Task: estimate the DFT-PBE result for Nb2ZrO6 (niobium zirconium oxide) in Immm ((001) biaxial strain, ε = -0.75%).
Answer: volume 10.5 Å³/atom

Q: What does PBE+D3(BJ) give for Sn3SSe5 in R3 ((0001) biaxial strain, ε = +0.75%)?
A: The energy relative to the unstrained cell is 0.969 meV/atom and the mean in-plane stress, positive in tension is 0.835 GPa.